Simulation summary

* wurtzite aluminum nitride, germanium-on-aluminum substitution paired with the aluminum vacancy, charge +1, spin 3/2, about Cs symmetry, nucleus: Al with 4 N at 1.87 to 1.90 Å, 3.18 Å from the atom with the most spin, mean of 2 alike: DD-PBE0 on HSE06 geometries e²qQ/h of ²⁷Al 3.93 MHz, Voronoi atomic spin population ρ 0.000 electrons